elementary step RuH(PF3)* → RuH* + PF3* on RuAl(110) with mixed Al/Ru termination
functional: harmonic transition-state theory on r2SCAN+rVV10//rev-vdW-DF2
remark: the same calculation in rev-vdW-DF2 missed its lab check on barriers; the saddle has no imaginary mode on a rigid slab; the slab's lower magnetic state isn't used
log10 of the backward rate constant in s⁻¹ (300 °C, per site at unit coverages): 11.9

dizinc stannate in P4122, tin-site beryllium (BeSn)
functional: r2SCAN with HSE06 band edges
remark: the host's gap may be too narrow; the carriers probably lie mostly on the host's atoms
transition level above valence band (+2/+1): 0.72 eV
transition level below conduction band (+2/+1): 2.55 eV
transition level above valence band (-1/-2): 1.73 eV
transition level below conduction band (-1/-2): 1.55 eV

clean m-HfO2(-111), surface O atom (bonded to 3 Hf, and to Ga of the adsorbate; 0.3 Å below the adsorbate-free surface's top heavy atom) beside the adsorbed product of the step GaEt3 → GaEt2* + Et*, adsorbed at an areal density of 0.76/nm²
functional: r2SCAN on r2SCAN+rVV10 geometries
remark: the product may have lower forms
Bader charge of O (ground state): -1.37 e
Bader charge of O (with the core hole, counting its charge): -0.84 e

rutile GeO2 in P42/mnm, As on Ge's site next to a vacancy of O, charge 0, spin 1/2, about Cs symmetry, nucleus: O with 1 As at 1.90 Å and 2 Ge at 1.90 to 1.95 Å, 4.38 Å from the atom with the most spin
functional: r2SCAN on HSE06 geometries
remark: this charge is never the stable one
quadrupole coupling eQVzz/h of ¹⁷O: 8.71 MHz
net spin on the atom (in its Voronoi cell): 0.018 electrons

orthorhombic Pmc2₁ MgZnO2 with Mo at 1.3×10²¹ cm⁻³ on 6.25% of Mg sites, ordered alloy, periodic array of neutral dopants, at the undoped r2SCAN lattice, site symmetry 1, no spin-orbit coupling
functional: r2SCAN meta-GGA
remark: not checked against measurements; another form is close in energy, and other methods may prefer it; one dopant per cell can't show mixed charge states
number of free electrons per dopant: 1

first intermediate in the aqueous cleavage of the Sn-O bond of Sn(OH)3-OIn(OH)2(H2O) (a cluster model of an oxide of In, Ga, Zn or Sn, such as IGZO or ITO) by HF2⁻, 3 further explicit waters, etchant at 1 mol/L, a path on which the metal first binds the new group; at this point: with the bond whole and a new group other than water on the metal
functional: B3LYP-D4/C-PCM
angle between the new bond and the bond to the leaving group: 87 degrees

monoclinic (P21/c) Hf0.75Zr0.25O2 with Ba on 6.25% of the cation sites and compensating vacancies on 3.12% of the O sites, stress-free, one quasi-random Hf23Zr7Ba2O62 cell
functional: r2SCAN+rVV10
density: 8.951 g/cm³
effective polar phonon frequency: 332 cm-1

Si(100)(2×1) with two H atoms per dimer (one on each Si), etch step (*Si)2(*SiH)Si• + CH3F(g) → (*Si)2(*SiH)SiF + CH3(g) (the dangling bond taking F from CH3F), 1.18 nm² slab model
functional: r2SCAN+rVV10
remark: its k-points omit Γ, so the gap may be too wide
highest occupied level of the slab (before the step, relative to vacuum): -5.10 eV
lowest unoccupied level of the slab (before the step, relative to vacuum): -3.97 eV
highest occupied level of the slab (after the step, with any gaseous product gone, relative to vacuum): -5.44 eV

amorphous Si3N4 substrate covered with NH2 at 4.3 per nm² and NH at 4.3 per nm², etch step (*N)3Si(NH2) + HCl(g) → (*N)3SiCl + NH3(g) (HCl replacing NH2), Si site, reactant r(Si-N) = 1.73, 1.73, 1.79, 1.79 Å, rupture of the 1.73 Å bond, A_cell = 1.16 nm²
functional: r2SCAN+rVV10
remark: not checked against measurements; its edge-sharing tetrahedra may be unusually reactive; one patch of a glass that a learned potential made; one site of one small amorphous model; the surface is metastable, as it has a lower form
reaction energy (from the separated reactants to the separated products): -0.47 eV
reaction energy (from the separated reactants to the adsorbed products, before desorption): -0.98 eV
desorption energy of the gaseous product: 0.51 eV

porous low-k organosilicate glass (SiCOH) with two methyl groups per three Si atoms (simulated as Si27C18O45H54), reaction Si-O + H2S → Si-SH + H-O of one molecule with one Si-O bond, attack on the Si of an SiO4 unit at one 1.61 Å bond chosen for a low saddle point, leaving O shared by 2 Si with a bridging angle of 146°
functional: r2SCAN+rVV10
remark: the glass is a bond-switching model
zero-point correction to the energy of the molecule beside the bond before it reacts (relative to the free gas and the empty glass): 0.04 eV
zero-point correction to the reaction energy (from the free gas and the empty glass): 0.13 eV

bare α-quartz SiO2(0001), closed by siloxane bridges, reaction GaMe3 → GaMe2* + Me* (dissociative adsorption), 1.44 nm² cell
functional: r2SCAN+rVV10
remark: not checked against measurements; another bond may react more easily; may be largely strain
reaction energy (from the separated reactants to the product): 2.24 eV

amorphous In-Ga-Zn-O (In:Ga:Zn = 2:1:2), In atom (bonded to 5 O at 2.06 to 2.35 Å), sample 5, generated by quenching, no defect introduced
functional: r2SCAN meta-GGA
remark: such values missed their lab check, which had only other elements; a learned potential made the glass
quadrupole coupling C_Q of ¹¹⁵In: -226 MHz
field-gradient asymmetry η: 0.19